[HSE06 on r2SCAN geometries] reduced-density amorphous InGaZnO4 (ρ = 5.53 g cm⁻³), O atom (bonded to 2 Ga and 1 Zn; 2.88 Å from the defect) at an O vacancy holding one H (charge +1; as H on metal; the missing O was bonded to 1 Ga and 2 Zn; nearest metals Zn at 2.1 Å, Ga at 2.2 Å, Zn at 2.5 Å, Zn at 3.3 Å and Ga at 3.8 Å) (remark: such values missed their lab check; a learned potential made the glass; includes a lasting rearrangement of the glass): ¹⁷O NMR quadrupolar coupling parameter C_Q = 5.49 MHz
[LAK on r2SCAN geometries] a-InGaZnO (In:Ga:Zn = 1:1:2), O atom (bonded to 4 Zn; 3.12 Å from the defect) at an O vacancy (charge +2; the missing O was bonded to 2 Ga and 1 Zn; nearest metals Ga at 2.1 Å, Zn at 2.4 Å, Zn at 3.1 Å, Ga at 3.2 Å and Zn at 3.5 Å) (remark: such values missed their lab check; a learned potential made the glass): ¹⁷O NMR quadrupolar coupling parameter C_Q = -2.54 MHz
[HSE06 on r2SCAN geometries] a-InGaZnO (In:Ga:Zn = 2:2:1), O atom (bonded to 4 In; 2.92 Å from the defect) at interstitial H (charge -1; as H on metal; nearest metals In at 1.9 Å, In at 2.0 Å, Ga at 2.6 Å, Ga at 3.1 Å and In at 3.1 Å) (remark: such values missed their lab check; a learned potential made the glass; usually not the lowest form at this charge): ¹⁷O NMR quadrupolar coupling parameter C_Q = 2.61 MHz